With HSE06, we obtain for the Y–C complex (YHf–CO) in hafnium zirconate (space group Pc) (chemically ordered alloy, most stable configuration at every charge state) (remark: its two charges lie on unlike sites or axes; a charge isn't stable at this strain; not checked against measurements) a thermodynamic transition level ε(+1/-1) relative to the valence band maximum under +2% biaxial strain in the (001) plane of 3.471 eV.
Calculations on the vacancy–Si complex (VC–SiC) in 4H-carborundum (lowest formation energy configuration for each q) with HSE06 (remark: a charge isn't stable at this strain; not checked against measurements) yield a thermodynamic transition level ε(+2/+1) relative to the valence band maximum under +2% biaxial strain in the (001) plane of 1.180 eV.
Calculations on the Li–Ag complex (LiZn–AgZn) in zinc(II) oxide (lowest formation energy configuration for each q) with HSE06 (remark: it may have changed its form; not checked against measurements) yield a thermodynamic transition level ε(0/-1) relative to the valence band maximum under +2% biaxial strain in the (001) plane of 0.724 eV.